a shorted capacitor of polar (Pca21) Hf0.5Zr0.5O2 (001) between B-ended ZrB2(0001) electrodes, 8 cation planes thick, ordered alloy, AlB2-type ZrB2 strained to fit the film, abrupt single-domain model, polarization counted from cubic fluorite, at the interface that the polarization points away from
functional: r²SCAN+rVV10
remark: not checked against measurements
areal density of contacts from the film's Zr to the electrode's B: 12.6 per nm²
shortest length of contacts from the film's Zr to the electrode's B: 2.45 Å
mean length of contacts from the film's Zr to the electrode's B: 2.77 Å
areal density of contacts from the film's Zr to the electrode's Zr: 1.3 per nm²
shortest length of contacts from the film's Zr to the electrode's Zr: 4.15 Å
mean length of contacts from the film's Zr to the electrode's Zr: 4.15 Å